Pd6Se (Pnma)
functional: r2SCAN+rVV10
calculated band gap: 0.00 eV